Within r2SCAN+rVV10, trigonal yttrium indium phosphide (YInP2) in P3m1 is found to have a bulk modulus B of 71 GPa.
LaGdCl6 in R3 was studied in DFT (r2SCAN), where its bulk modulus B equals 8 GPa.
tetragonal Fe(SO4)F in P4/n was studied in DFT (r2SCAN), where its bulk modulus B equals 77 GPa.
Within r2SCAN+rVV10, orthorhombic IrOsSbTeS2 in Pca21 is found to have a bulk modulus B of 164 GPa.
tetragonal magnesium tin telluride (Mg2SnTe4) in I-4 was studied in r2SCAN+rVV10, where its bulk modulus B equals 28 GPa.
rhombohedral magnesium palladium telluride (MgPd2Te6) in R-3 was studied in r2SCAN+rVV10, where its bulk modulus B equals 52 GPa.
Within DFT (PBEsol), YNb3O6 in Cm is found to have a bulk modulus B of 172 GPa.
monoclinic gallium molybdenum oxide (Ga2Mo3O12) in P21/c was studied in r2SCAN+U, where its bulk modulus B equals 27 GPa.